Simulation summary

L12 Al3Sc Σ5 (210)[001] symmetric tilt boundary with Ni replacing Sc, with 0.89 solute atoms per square nanometre | r2SCAN meta-GGA | shortest Ni–Al interatomic distance: 2.42 Å | shortest Ni–Sc interatomic distance: 2.69 Å | extra boundary-normal displacement of the grains compared with the clean boundary (positive = expansion): -0.03 Å
Ni substituting for Ru at the Σ3 (112)[1-10] symmetric tilt grain boundary in CsCl-type RuAl, with 2.29 solute atoms per square nanometre | r2SCAN meta-GGA (remark: the solute's site lies off the boundary plane) | shortest Ni–Al interatomic distance: 2.54 Å | shortest Ni–Ru interatomic distance: 2.58 Å | Bader charge on the nickel solute: -0.86 e | extra boundary-normal displacement of the grains compared with the clean boundary (positive = expansion): -0.04 Å